Simulation summary

With DFT-r2SCAN, we obtain for diffusion of interstitial Br in trinickel aluminide (Ni3Al) (Pm-3m, no. 221) (Br replacing Ni by kick-out, maximum-energy transition state for long-range migration in all three dimensions, coordination of Br: 5 Ni + 2 Al, host Ni shifted off lattice sites) (remark: run without spin, though r2SCAN would give the crystal moments) a nearest Br–Ni separation of 2.09 angstrom, a nearest Br–Al separation of 2.71 angstrom and an off-center displacement of Br from the vacancy at the nearest ideal Ni site of 0.89 angstrom.